When the appearance of F⁺ from gaseous GaF₂I under electron impact (co-products: GaFI + 2 e⁻) is calculated with PBE0-D3(BJ)//ωB97X-D3(BJ) (remark: not checked against measurements), the thermochemical threshold energy at 0 K is 22.33 eV.